At the HISS level, In-on-Hf substitutional defect near the amorphous HfO2/amorphous In2O3 heterointerface (1.3 Å into the amorphous HfO2 from interface 1, at a site bonded to 6 O) (remark: one site in one model; a metastable level in HSE06; involves a charge at which the stack's own anions bond to each other; not converged with the cell's size; the same calculation in HSE06 missed its lab check) shows a (+1/0) charge transition level above the a-In2O3 VBM of 2.65 eV.